First-principles data

* wurtzite indium arsenide [P6$_{3}$mc, No. 186], +1.6% equibiaxial strain in (10$\bar{1}$0), other strain components zero: MACE-MPA-0 (machine-learned potential) strain energy 5.612 meV atom⁻¹, direction-averaged in-plane stress σ$_{ip}$ (positive for tension) 1.825 GPa
* hexalithium uranate [R$\bar{3}$m, No. 166], +2% strain applied along the [1$\bar{1}$00] axis: DFT (PBEsol) strain energy 1.427 meV atom⁻¹, applied uniaxial stress (σ > 0 for tension) 2.055 GPa
* AlBiS [Cmc2$_{1}$, No. 36], -3% equibiaxial strain in (001): DFT (r2SCAN) (remark: doubtful) strain energy 15.39 meV atom⁻¹
* bcc iron, -1.6% strain applied along the [111] axis: EAM (force field) strain energy 2.679 meV atom⁻¹, applied uniaxial stress (σ > 0 for tension) -4.588 GPa